Calculated properties

compound; system; functional; remark; result
reaction Rh(cyclo[CH2CH2CHCHCH2CHCHCH])(EtCp)* → Rh(EtCp)* + cyclo[CH2CH2CHCHCH2CHCHCH]* on Rh(111); -; rev-vdW-DF2; this method puts whole depositions too far uphill; energy of reaction with all species adsorbed separately -0.22 eV
methylated amorphous SiO2 (a model of SiOCH), with 2.8 Si-CH3 and 1.4 OH per nm²; "reaction RuCpEt(CO)2 → Ru(C5H5)Et(CO)* + CO (RuCpEt(CO)2 = dicarbonyl(cyclopentadienyl)(ethyl)ruthenium) at a full inhibitor layer of (dimethylamino)trimethylsilane (bound by SiMe3(NMe2) + H* → SiC3H9* + C2H7N; 0.7 per nm²), 1.45 nm² cell"; r²SCAN+rVV10; "not checked against measurements; one patch of a glass that a learned potential made; the separated products may be too high; the slab may have a lower form"; reaction energy to the fully separated products, referenced to the separated reactants 1.74 eV
the reaction CHCHCHCO* + O* → CCHCHCO* + OH* on Ru(0001); -; rev-vdW-DF2; not checked against measurements; energy of reaction with all species adsorbed separately 0.37 eV
*CH2CHCH → *CHCHCH + *H on the Ni/Si-terminated NiSi(111) facet; -; rev-vdW-DF2; not checked against measurements; energy of reaction with all species adsorbed separately -0.31 eV
the reaction CH2CCHC(CH2)O* → CH2C(O)CHCCH* + H* on Sc/Si-terminated ScSi(010) (axes c < a < b); -; rev-vdW-DF2; not checked against measurements; energy of reaction with all species adsorbed separately -0.01 eV
bond scission of adsorbed CH3CH2OH that gives CH2CH2OH* and H* on copper (111); -; RPBE//rev-vdW-DF2; not checked against measurements; energy of reaction with all species adsorbed separately 1.06 eV
the reaction HI* → H* + I* on Si-terminated PtSi(011) (axes b < a < c); -; rev-vdW-DF2; not checked against measurements; energy of reaction with all species adsorbed separately -1.96 eV
amorphous Si3N4, surface groups: 4.3 NH2/nm² + 4.3 NH/nm²; "reaction N-H* + Ru(EtCp)2 → N-Ru(EtCp)* + EtCpH (Ru(EtCp)2 = bis(ethylcyclopentadienyl)ruthenium) at a full inhibitor layer of pivalic acid (bound by tBuCOOH + NH2* → C5H9O2* + NH3; 3.4 per nm²), less one molecule per cell,, A = 1.16 nm² per cell"; ωB97M-V//r²SCAN+rVV10; "not checked against measurements; its edge-sharing tetrahedra may be unusually reactive; one patch of a glass that a learned potential made; the slab has a lower form"; "ΔE, separated reactants → adsorbed products 2.73 eV; reaction energy to the fully separated products, referenced to the separated reactants 2.32 eV"
the reaction CHCHC(CHC)CHC* + O* → CCHC(CHC)CHC* + OH* on Co(0001); -; RPBE//rev-vdW-DF2; not checked against measurements; energy of reaction with all species adsorbed separately 0.33 eV
surface reaction SiClN(C(CH3)(NCH(CH3)2))(CH(CH3)2)(ads) → SiN(C(CH3)(NCH(CH3)2))(CH(CH3)2)(ads) + Cl(ads) on δ-Ni2Si(100) with Ni termination (lattice parameters b < a < c); -; RPBE//rev-vdW-DF2; "not checked against measurements; the surface itself rearranges"; energy of reaction with all species adsorbed separately -0.54 eV
the reaction Al(CH3)BrCl* → Al(CH3)Br* + Cl* on Al-terminated Al3Ta(110); -; RPBE//rev-vdW-DF2; this method puts whole depositions too far uphill; energy of reaction with all species adsorbed separately 0.37 eV
dissociation step *CH3C(CH)O → *CH3CO + *CH on the (111) facet of Ir; -; rev-vdW-DF2; not checked against measurements; energy of reaction with all species adsorbed separately -0.50 eV
HfO2 glass; reaction Hf-O + HBr → Hf-Br + H-O of one molecule with one Hf-O bond, average of 3 typical bonds; r²SCAN+rVV10; "this method missed its lab check on reaction energies; a learned potential made the glass; the search is unsure in glasses with a metal; many such bonds gave no path; at some sites it includes a lasting rearrangement of the glass"; energy of the product minus that of the free molecule plus the empty glass 2.17 eV
splitting of surface-bound SiCl4 into adsorbed SiCl3 and one chlorine adatom on the silicon-terminated (111) face of C54-structure TiSi2 precovered with 8.8 extra silicon atoms per square nanometer; in-plane cell area 1.36 nm²; RPBE//rev-vdW-DF2; not checked against measurements; energy of reaction with all species adsorbed separately -0.47 eV
step AlH2(ad) + [Ni(tmeda)Cl2](ad) → AlH2Cl(ad) + [Ni(tmeda)Cl](ad) at the Al/Ni-terminated (110) face of NiAl; tmeda: tetramethylethylenediamine; rev-vdW-DF2; this method puts whole depositions too far uphill; energy of reaction with all species adsorbed separately -1.45 eV
elementary step NH2(ads) + O(ads) → NH(ads) + OH(ads) on the Si-terminated (111) surface of CoSi2; -; r²SCAN+rVV10//rev-vdW-DF2; not checked against measurements; energy of reaction with all species adsorbed separately 0.79 eV
AlF3/α-AlF3(01-12) with one AlF3 unit added; ligand transfer F* + SiCl4 → Cl* + SiFCl3, which hands Cl to the added Al atom (originally bonded to 5 F), surface area of 1.92 nm² per cell; RPBE//r²SCAN+rVV10; "not checked against measurements; the product has a lower form"; "energy of the separated products relative to the separated reactants 0.37 eV; energy change on desorption of the gaseous product 0.03 eV"
amorphous WO3, OH coverage 4.1 nm⁻² (native WOx model); "reaction O-H* + HfCl4 → O-HfCl3* + HCl at a full inhibitor layer of acetic acid (bound by AcOH + OH* → C2H3O2* + H2O; 3.4 per nm²), less one molecule per cell,, A = 1.46 nm² per cell"; rev-vdW-DF2//r²SCAN+rVV10; "not checked against measurements; one patch of a glass that a learned potential made; other bonds change too"; reaction energy to the fully separated products, referenced to the separated reactants -0.15 eV
reaction Ti(CH3)2(Cp)* → Ti(CH3)(Cp)* + CH3* on N/Ti-terminated TiN(100); -; r²SCAN+rVV10//rev-vdW-DF2; this method puts whole depositions too far uphill; energy of reaction with all species adsorbed separately 0.56 eV
bond scission of adsorbed SiHN(CH3)2 that gives SiN(CH3)2* and H* on molybdenum (111); -; rev-vdW-DF2; not checked against measurements; energy of reaction with all species adsorbed separately -0.25 eV
organosilicate glass (SiCOH) with one methyl group to each Si (modelled as Si22C22O33H66); reaction Si-CH3 + H2 → Si-H + CH4 of one molecule with one Si-CH3 bond, mean over 3 typical bonds; r²SCAN on r²SCAN+rVV10 geometries; "the same calculation in r2SCAN+rVV10 missed its lab check on reaction energies; the glass is a bond-switching model"; net reaction energy (zero at infinitely separated molecule and glass, byproduct evolved as free gas, exothermic negative) -0.19 eV
the reaction AlHI2* → AlI2* + H* on Al-terminated θ-CuAl2(001); -; rev-vdW-DF2; this method puts whole depositions too far uphill; energy of reaction with all species adsorbed separately 0.06 eV
bare amorphous InGaZnO4; "reaction Hf(NMe2)3* → Hf(NMe2)2* + NMe2* (further dissociation; following Hf(NMe2)4 → Hf(NMe2)3* + NMe2*; the grafted Hf is bonded to two O of the surface), A = 1.16 nm² per surface cell"; rev-vdW-DF2//r²SCAN+rVV10; "not checked against measurements; one patch of a glass that a learned potential made; other bonds change too; the initial surface has a lower form"; Δ_rE 0.11 eV
(0001) surface of wurtzite CoO bearing 5.7 bridging OH groups per square nanometre, representing cobalt native oxide; reaction O-H* + HfCl4 → O-HfCl3* + HCl, A = 1.40 nm² per cell; r²SCAN+rVV10; "not checked against measurements; other bonds change too"; "ΔE, separated reactants → adsorbed products -2.25 eV; reaction energy to the fully separated products, referenced to the separated reactants -1.85 eV; gaseous product desorption energy 0.40 eV"